1. (100) surface of LiF, ligand transfer F* + CF3COOH → CF3COO* + HF, which hands CF3COO to a top Li atom (originally bonded to 5 F), 1.18 nm² surface cell: RPBE//r²SCAN+rVV10 (remark: not checked against measurements; the ligand ends on another atom) ΔE$_{r}$ from isolated reactants to desorbed products 0.72 eV
2. reaction Ir(Me-amd)(CO)* → Ir(Me-amd)* + CO* on Si-terminated IrSi(011) (axes b < a < c) precovered with 15.3 Si per nm², 1.57 nm² cell, Me-amd: N,N'-dimethylacetamidinate: rev-vdW-DF2 (remark: this method puts whole depositions too far uphill; the surface itself rearranges; the layer rearranges into a higher form than its reference, and a lower one may exist; the layer is metastable) reaction energy at infinite separation of the adsorbed species -0.02 eV
3. bare GaN(10$\bar{1}$0) slab, etch step SOCl2(g) → Cl (on 1 Ga) + SOCl (on 1 Ga and 1 N) (SOCl2 breaking its S-Cl bond), 0.99 nm² surface cell: RPBE//r²SCAN+rVV10 (remark: not checked against measurements; a lower product lies off this path) product energy relative to the separated reactants -2.30 eV
4. dissociation of adsorbed CH3C(O)CHCCCH into adsorbed CH2C(O)CHCCCH and H on Rh(100): RPBE//rev-vdW-DF2 (remark: not checked against measurements) reaction energy at infinite separation of the adsorbed species 0.00 eV
5. hydroxylated α-cristobalite SiO$_{2}$(101) (single silanols, 4.9 OH/nm²), reaction O-AlMe(OiPr)* + H2O → O-AlMe(OH)* + iPrOH (co-reactant's ligand exchange; following O-H* + AlMe2(OiPr) → O-AlMe(OiPr)* + CH4; the grafted Al is bonded to one O and one OH of the surface), 1.63 nm² supercell: rev-vdW-DF2//r²SCAN+rVV10 (remark: not checked against measurements) ΔE from infinitely separated reactants to infinitely separated products 0.55 eV, overall reaction energy at the most favourable site found (isolated reactants → isolated products) 0.16 eV, E(adsorbed products before desorption) − E(separated reactants) -0.72 eV, ΔE$_{des}$ (gaseous product) 1.27 eV
6. the reaction CCCC(CF)O* → CCCC(C)O* + F* on Al/Cu-terminated θ-CuAl2(101): optB88-vdW//rev-vdW-DF2 (remark: not checked against measurements; the surface itself rearranges) reaction energy at infinite separation of the adsorbed species -1.82 eV
7. reaction SiHCl3* → SiHCl2* + Cl* on Ni-terminated δ-Ni2Si(100) (axes b < a < c) precovered with 5.7 Cl per nm², surface cell area 1.05 nm²: r²SCAN+rVV10//rev-vdW-DF2 (remark: not checked against measurements; the layer rearranges into a higher form than its reference, and a lower one may exist) reaction energy at infinite separation of the adsorbed species -0.53 eV
8. reaction Al(C2H5)2(dmap)* → Al(C2H5)(dmap)* + C2H5* on Al-terminated NiAl(100), dmap: 1-dimethylamino-2-propoxide: rev-vdW-DF2 (remark: this method puts whole depositions too far uphill) reaction energy at infinite separation of the adsorbed species -0.73 eV
9. Ta(110) surface, no adsorbates or surface termination groups, reaction SiH2Cl* → SiH2* + Cl* (further dissociation; following SiH2Cl2 → SiH2Cl* + Cl*; the grafted Si is bonded to three Ta of the surface), 1.23 nm² surface cell: rev-vdW-DF2//r²SCAN+rVV10 (remark: not checked against measurements; its electronic state is in doubt) energy of the products relative to the reactants -1.18 eV
10. reaction HfCpCl3* + SiI3* → HfCpCl2* + SiClI3* on Si-terminated HfSi(210) (axes b < c < a): RPBE//rev-vdW-DF2 (remark: this method puts whole depositions too far uphill; an adsorbate has partly split; a pose with a barely broken bond is lower) reaction energy at infinite separation of the adsorbed species 0.52 eV
11. amorphous TiO2, reaction Ti-O + CH3OH → Ti-OCH3 + H-O of one molecule with one Ti-O bond, at one 1.96 Å bond picked as typical, with the attacked Ti bonded to 6 O, and the leaving O to 3 Ti at angles of 99° and 102° to the bond: r²SCAN+rVV10 (remark: this method missed its lab check on reaction energies; a learned potential made the glass; other bonds change too; the search is unsure in glasses with a metal; the attacked bond doesn't fully break) product-state energy with the free molecule plus empty glass as the zero of energy (negative = more stable) 2.48 eV
12. surface reaction of adsorbed ScI$_{2}$ with adsorbed H, giving adsorbed ScI and HI, on the mixed Sc/Si-terminated (010) face of ScSi with axes ordered c < a < b: optB88-vdW//rev-vdW-DF2 (remark: this method puts whole depositions too far uphill) reaction energy at infinite separation of the adsorbed species 3.13 eV
13. the reaction SiF3CH3* → CH3* + SiF3* on Ni/Si-terminated NiSi(010) (axes b < a < c): rev-vdW-DF2 (remark: not checked against measurements) reaction energy at infinite separation of the adsorbed species -0.63 eV
14. otherwise clean GaP(110) surface, reaction Ga(C2H5)2* → GaC2H5* + H* + C2H4(g) (β-hydride elimination; the group's β H atom goes to a surface Ga atom that is three or more bonds from its site) at two bonded surface atoms (Ga-H and P-Ga(C2H5)2), 1.25 nm² supercell: r²SCAN+rVV10 (remark: not checked against measurements) reaction energy to the separated products 1.42 eV, surface reaction energy before desorption of the gaseous product 0.75 eV, ΔE$_{des}$ (gaseous product) 0.68 eV
15. the reaction Al(CH3)I* → Al(CH3)* + I* on Cu(111): rev-vdW-DF2 (remark: this method puts whole depositions too far uphill; a bond is so stretched that an adsorbate may be little more than its pieces) reaction energy at infinite separation of the adsorbed species -0.03 eV
16. clean InAs(111)B-2×2, reaction SiH4(g) → SiH3* + H* (dissociative adsorption) at two atoms of one trimer (bare As and bare As), 1.92 nm² cell: rev-vdW-DF2//r²SCAN+rVV10 (remark: not checked against measurements; other bonds change too) reaction energy from separated reactants to product 1.05 eV
17. the reaction SiBr3I* → SiBr3* + I* on Mo/Si-terminated tetragonal MoSi2(110): rev-vdW-DF2 (remark: not checked against measurements) reaction energy at infinite separation of the adsorbed species -0.59 eV
18. amorphous Si$_{40}$O$_{70}$ cell representing SiOₓ at x = 1.75, reaction Si-O + HBr → Si-Br + H-O of one molecule with one Si-O bond, at one Si–O–Si linkage of 128°, 1.64 Å breaking bond selected for a low-energy final state, target Si bonded to 4 O, leaving O to 2 Si: PBE0-D3(BJ) on r²SCAN+rVV10 geometries (remark: the same calculation in r2SCAN+rVV10 missed its lab check on reaction energies; the glass is a bond-switching model) product-state energy with the free molecule plus empty glass as the zero of energy (negative = more stable) -0.49 eV
19. glassy HfAl$_{2}$O$_{5}$, reaction Hf-O + NH3 → Hf-NH2 + H-O of one molecule with one Hf-O bond, at one Hf–O–Hf linkage of 139°, 1.96 Å breaking bond selected for a low-energy final state, target Hf bonded to 6 O, leaving O to 2 Hf: r²SCAN+rVV10 (remark: this method missed its lab check on reaction energies; a learned potential made the glass; other bonds change too; the search is unsure in glasses with a metal) product-state energy with the free molecule plus empty glass as the zero of energy (negative = more stable) -0.54 eV
20. the reaction Al(CH3CH(CH2)CH3)Cl2* → Al(CH3CH(CH2)CH3)Cl* + Cl* on Al-terminated D023-ZrAl3(110): optB88-vdW//rev-vdW-DF2 (remark: this method puts whole depositions too far uphill) reaction energy at infinite separation of the adsorbed species 0.03 eV
21. surface reaction N$_{2}$O* → N$_{2}$* + O* over Ru(0001) at a Me-amd coverage of 3.1 per nm², 1.59 nm² cell, Me-amd: N,N'-dimethylacetamidinate: RPBE//rev-vdW-DF2 (remark: not checked against measurements) reaction energy at infinite separation of the adsorbed species -3.07 eV
22. the reaction CF2* → CF* + F* on Ir(100): rev-vdW-DF2 (remark: not checked against measurements) reaction energy at infinite separation of the adsorbed species -0.64 eV
23. bare InN(10$\bar{1}$0) surface, reaction Si2H6(g) → SiH3* + SiH3* (dissociative adsorption; SiH3 goes to the N atom and SiH3 to the In atom) at two bonded surface atoms (bare In and bare N), 1.61 nm² surface cell: r²SCAN+rVV10 (remark: not checked against measurements) reaction energy from separated reactants to product -3.14 eV
24. AlN(0001) with 3/4 ML F, relative to top-layer Al, etch step *AlF + *N + HF(g) + H2O(g) → *AlF-F + *N-H + H2O(g) (HF splitting its H-F bond over AlF and N, with H2O as the proton's relay), initial N–Al bond lengths of 1.91, 1.93, 1.94 and 1.95 Å for one N at the site, 1.00 nm² cell: HSE06-D3(BJ)//r²SCAN+rVV10 (remark: not checked against measurements; other bonds change too; the polar slab has an unscreened field) ΔE$_{rxn}$ (separated reactants → separated products, best site found) -1.32 eV